Computed values

LiTaO3 (R3c), LiNbO3-type structure, in shear on (11-20) along [1-100], other stresses relaxed | DFT-r2SCAN | small-strain shear modulus: 94 GPa
Fe (#229), sheared along [-1-11] on (112), cell otherwise free to relax | DFT-PBEsol | small-strain shear modulus: 90 GPa
Si3N4 (#176), β-Si3N4 prototype, sheared along [-12-10] on (10-10), all other stresses zero | DFT-r2SCAN | small-strain shear modulus: 121 GPa
HfO2 (hafnium oxide) (#14), baddeleyite type, a < b < c, β = 100°, shear plane (011), shear direction [-100], all other σij = 0 | DFT-r2SCAN | small-strain shear modulus: 112 GPa
TiSi2 (titanium silicide) (#70), structure type C54, axis convention c > a > b, shear plane (011), shear direction [0-11], other σij = 0 | DFT-r2SCAN | small-strain shear modulus: 141 GPa
Cu (Fm-3m), in shear on (001) along [110], other stresses relaxed | DFT-r2SCAN | small-strain shear modulus: 92 GPa
TiN (Fm-3m), in shear on (110) along [001], other stresses relaxed | DFT-r2SCAN | small-strain shear modulus: 184 GPa
SiC (#216), sheared along [-1-12] on (111), cell otherwise free to relax | DFT-r2SCAN | small-strain shear modulus: 166 GPa
WSi2 (tungsten silicide) (#139), C11b, [100](013) shear, all other σij = 0 | DFT-r2SCAN | small-strain shear modulus: 220 GPa
Ti (P63/mmc), in shear on (10-10) along [-12-10], other stresses relaxed | DFT-r2SCAN (remark: in r2SCAN the structure is unstable, or nearly so, even before it's strained) | small-strain shear modulus: 52 GPa
MoSi2 (I4/mmm), C11b structure, in shear on (010) along [100], other stresses relaxed | DFT-r2SCAN | small-strain shear modulus: 204 GPa
Ir (Fm-3m), in shear on (110) along [001], other stresses relaxed | DFT-r2SCAN | small-strain shear modulus: 278 GPa